Computed values

r2SCAN meta-GGA predicts that wurtzite Al0.67Sc0.33N with Ti on 12.5% of the cation sites and compensating vacancies on 4.17% of the cation sites (stress-free, one quasi-random Al24Sc16Ti6N48 cell, uniform polarization reversal through the layered hexagonal structure) (remark: the same calculation in r2SCAN+rVV10 missed its lab check; real films switch at far lower fields) has an intrinsic coercive field for forward switching, from the steepest slope of the energy path of 5.5 MV/cm and an intrinsic coercive field from the maximum slope of the switching path, backward of 4.7 MV/cm. DFT (PBEsol) predicts that wurtzite GaN with Lu on 16.7% of the cation sites ((0001) film at +2% biaxial strain, one quasi-random Ga40Lu8N48 cell, uniform polarization reversal through the layered hexagonal structure) (remark: the same calculation in r2SCAN+rVV10 missed its lab check; real films switch at far lower fields) has an intrinsic coercive field for forward switching, from the steepest slope of the energy path of 28.0 MV/cm and an intrinsic coercive field from the maximum slope of the switching path, backward of 28.3 MV/cm. r2SCAN meta-GGA predicts that Lu-doped wurtzite GaN with Lu on 33.3% of cation sites (unstressed, one Ga₃₂Lu₁₆N₄₈ SQS, uniform polarity inversion across the flat-layer hexagonal state) (remark: the same calculation in r2SCAN+rVV10 missed its lab check; real films switch at far lower fields) has an intrinsic coercive field for forward switching, from the steepest slope of the energy path of 22.5 MV/cm and an intrinsic coercive field from the maximum slope of the switching path, backward of 22.5 MV/cm. r2SCAN meta-GGA predicts that polar orthorhombic (Pca21) ZrO2 with Mg on 3.12% of the cation sites and compensating vacancies on 1.56% of the O sites ((111) film at -1% biaxial strain, one quasi-random Zr31MgO63 cell, uniform polarization reversal through the tetragonal structure) (remark: the same calculation in r2SCAN+rVV10 missed its lab check; real films switch at far lower fields) has an intrinsic coercive field for forward switching, from the steepest slope of the energy path of 8.7 MV/cm and an intrinsic coercive field from the maximum slope of the switching path, backward of 6.5 MV/cm. r2SCAN meta-GGA gives Sn-doped polar orthorhombic HfO₂ (Pca2₁) with Sn on 6.25% of cation sites (stress-free, single Hf₃₀Sn₂O₆₄ special quasirandom structure, collective polarization reversal through the Pbcm intermediate with oxygen crossing the cation planes) (remark: the same calculation in r2SCAN+rVV10 missed its lab check; real films switch at far lower fields) an intrinsic coercive field for forward switching, from the steepest slope of the energy path of 17.8 MV/cm and an intrinsic coercive field from the maximum slope of the switching path, backward of 17.8 MV/cm. r2SCAN+rVV10 gives polar orthorhombic (Pca21) ZrO₂ with Y on 6.25% of the cation sites and F on 3.12% of the anion sites (stress-free, single Zr₃₀Y₂O₆₂F₂ special quasirandom structure, collective polarization reversal through the Pbcm intermediate with oxygen crossing the cation planes) (remark: this method missed its lab check; real films switch at far lower fields) an intrinsic coercive field for forward switching, from the steepest slope of the energy path of 13.5 MV/cm and an intrinsic coercive field from the maximum slope of the switching path, backward of 13.5 MV/cm. r2SCAN+rVV10 predicts that polar Pca2₁ HfO₂ containing Ca on 3.12% of cation sites together with compensating O-site vacancies on 1.56% of O sites (fully relaxed at zero stress, one Hf₃₁CaO₆₃ special quasirandom structure, uniform switching path that exchanges the polar and spacer layers) (remark: this method missed its lab check; another path to the same state is lower; real films switch at far lower fields) has an intrinsic coercive field for forward switching, from the steepest slope of the energy path of 18.0 MV/cm and an intrinsic coercive field from the maximum slope of the switching path, backward of 16.2 MV/cm. DFT (PBEsol) gives Y-doped polar orthorhombic HfO₂ (Pca2₁) with Y on 6.25% of cation sites, compensating vacancies on 1.56% of O sites, and the dopants filling adjacent cation planes normal to b in turn (Pbcm-mediated uniform switching, O displaced through the metal planes, Hf₃₀Y₂O₆₃ supercell, no external stress) (remark: the same calculation in r2SCAN+rVV10 missed its lab check; real films switch at far lower fields) an intrinsic coercive field for forward switching, from the steepest slope of the energy path of 18.7 MV/cm and an intrinsic coercive field from the maximum slope of the switching path, backward of 18.6 MV/cm.